{"formula": "low-density a-InGaZnO4 model with ρ = 5.24 g·cm⁻³", "case": "O atom (bonded to 3 In and 1 Zn at 2.01 to 2.23 Å), defect-free, quenched sample 4", "xc": "r2SCAN with semicore states", "remark": "such values missed their lab check; a learned potential made the glass", "quadrupole coupling C_Q of ¹⁷O [MHz]": 3.12}
{"formula": "amorphous In-Ga-Zn oxide (In:Ga:Zn = 2:1:1)", "case": "O atom (bonded to 2 In and 1 Ga at 1.83 to 2.18 Å), defect-free, quenched sample 4", "xc": "LAK on r2SCAN geometries", "remark": "such values missed their lab check; a learned potential made the glass", "quadrupole coupling C_Q of ¹⁷O [MHz]": 3.58}